Simulation summary

Ta2Te3 (No. 12), atomically thin sheet, 2-layer stack / HISS / density of states within about 0.2 eV of the Fermi level 0.244 states/eV per atom
Ba2S3Y, (10-10)-oriented film, slab thickness of about 14 Å, indexed in the ordered cell, Ba atoms nearest the surface replaced with Ca / BLYP / density of states within about 0.2 eV of the Fermi level 0.375 states/eV per atom
Ta2Nb5 (I4/mmm), (110) surface, 6.9 Å film / N12 / density of states within about 0.2 eV of the Fermi level 1.356 states/eV per atom
CoCrP (001) surface (No. 62), film thickness 6.6 Å / DFT-PBEsol / density of states within about 0.2 eV of the Fermi level 0.704 states/eV per atom / spin polarisation near the Fermi level 17.74 % / largest spin moment on one atom 2.612 μB
AsGeRu2Sr (100) surface (No. 107), film thickness 6.3 Å / MS-PBEl / density of states within about 0.2 eV of the Fermi level 0.861 states/eV per atom
Fe4NiPt (110) surface (No. 47), film thickness 4.2 Å / DFT-PBEsol (remark: doubtful) / density of states within about 0.2 eV of the Fermi level 1.065 states/eV per atom / spin polarisation near the Fermi level -72.86 %
BiGe2HfO8 (100) surface (No. 119), film thickness 3.4 Å / DFT-HSE06 / density of states within about 0.2 eV of the Fermi level 0.107 states/eV per atom
CoGaGeRu (110) surface (No. 216), film thickness 4.2 Å / HSEsol / density of states within about 0.2 eV of the Fermi level 0.303 states/eV per atom / spin polarisation near the Fermi level -10.58 % / largest spin moment on one atom 1.769 μB
AgInLaSr (110) surface (No. 216), film thickness 11.0 Å / DFT-PBEsol / density of states within about 0.2 eV of the Fermi level 0.743 states/eV per atom
AsHfPTi (11-20) surface (No. 164), film thickness 7.2 Å / rev-vdW-DF2 / density of states within about 0.2 eV of the Fermi level 0.718 states/eV per atom
MgOSc2 (11-20) surface (No. 160), film thickness 8.0 Å / DFT (LDA) / density of states within about 0.2 eV of the Fermi level 0.960 states/eV per atom
PtV (110) surface (No. 123), film thickness 9.4 Å / BEEF-vdW / density of states within about 0.2 eV of the Fermi level 1.187 states/eV per atom
HfMn2Ta (110) surface (No. 123), film thickness 6.5 Å / BEEF-vdW / density of states within about 0.2 eV of the Fermi level 1.123 states/eV per atom / spin polarisation near the Fermi level -45.78 % / largest spin moment on one atom 1.905 μB
Hf3Si2 (No. 127) / DFT-HSE06 / density of states within about 0.2 eV of the Fermi level 0.486 states/eV per atom
Ag3Al2Au3 (No. 189) / DFT-r2SCAN / density of states within about 0.2 eV of the Fermi level 0.230 states/eV per atom
MgSc2N (P63/mmc) / DFT-r2SCAN / density of states within about 0.2 eV of the Fermi level 0.931 states/eV per atom